DFT results

formula  symmetry  case  functional  result
NiMn4O8  C2/m  (31-2) surface, ending in O over O and Mn, from the bulk band edges  HSE  electron affinity χ 4.47 eV
N1 O1 Zr6  R-3  (10-11) face, terminated by Zr over Zr, Zr and N  r²SCAN  workfunction 3.17 eV